{"formula": "tetragonal IrV7", "sg": "I4/mmm, no. 139", "xc": "r2SCAN", "ΔH_f [eV atom⁻¹]": -0.31}
{"formula": "hexagonal SnKP (10-10) surface", "sg": "P63mc, no. 186", "xc": "r2SCAN", "workfunction [eV]": 3.00}